wurtzite BeO, B_{O} defect, net charge -3 e / DFT (r2SCAN) / on-site IFC of B (softest axis) 27.6 eV/Å² / intermediate principal on-site spring constant k_mid of boron 34.9 eV/Å² / on-site spring constant k_max of boron in the direction of greatest stiffness 35.3 eV/Å²